{"formula": "cubic MnCaF₆", "sg": "Fm3̄m", "xc": "PBEsol", "volume [Å³ per atom]": 16.5}